compound & system & theory & remark & Cl 2p3/2 core-electron binding energy (CEBE) from the adsorbate-free substrate's vacuum level on a scale anchored to one measured line [eV] \\
\hline
hydroxylated wurtzite ZnO(0001), with 5.6 bridging OH per nm² & Cl atom (in AlCl2; bonded to Al, and to Zn of the surface) of the adsorbed product of the step O-H* + AlCl3 → O-AlCl2* + HCl, coverage 0.92 per nm² & PBEsol ΔSCF on r2SCAN+rVV10 geometries & its lab check passed, but had no case like this; the slab has an unscreened polarization field; the slab's own field lowers the top's lines by roughly 0.2 eV against the substrate's; the product may have lower forms & 202.64 \\